| compound | symmetry | system | functional | remark | result |
|---|---|---|---|---|---|
| 4H-SiC | - | B–Ga defect pair (B(Si)–Ga(Si)), 4H polytype, charge -1, C1 symmetry, local vibrational mode: the 3rd highest of 3, in a phonon gap | r2SCAN | - | fractional contribution to the mode kinetic energy from a C neighbour 1.68 Å away from the B of the defect 0.32; mode kinetic energy fraction on the defect B 0.16; fractional contribution to the mode kinetic energy from a C neighbour 1.85 Å away from the B of the defect 0.13; fraction of the mode's kinetic energy on a nearby Si atom 0.07; fractional contribution to the mode kinetic energy from a C neighbour 1.76 Å away from the B of the defect 0.03; fractional contribution to the mode kinetic energy from a C neighbour 1.75 Å away from the B of the defect 0.02 |
| wurtzite GaN | P63mc | Ca on Ga's site next to interstitial Be, charge +1, C1 but nearly Cs symmetry, local vibrational mode: the 2nd highest of 9 found about its light atoms | r2SCAN | further local modes may be missing | mode kinetic energy fraction on the defect Be 0.55; squared amplitude of the normalised mass-weighted eigenvector on one N atom at a distance of 1.67 Å from the defect Be 0.14; squared amplitude of the normalised mass-weighted eigenvector on one N atom at a distance of 1.68 Å from the defect Be 0.14; angle of the mode eigenvector to the crystallographic c axis at the defect's beryllium atom 90 deg |